{"formula": "Si3≡C• center with its central C replaced by Al near the polar-face 4H-SiC/SiO₂ interface", "case": "0.9 Å deep in 4H-SiC, interface 2, C-face (0001̄) 4H-SiC/SiO₂", "xc": "TASK", "remark": "one site in one model; includes a wider rearrangement of the stack; its depth differs with its charge; the same calculation in HSE06 missed its lab check", "+4/+2 CTL referenced to the 4H-SiC VBM [eV]": 0.39, "+2/+1 CTL referenced to the 4H-SiC VBM [eV]": 1.19, "+1/0 CTL referenced to the 4H-SiC VBM [eV]": 0.99}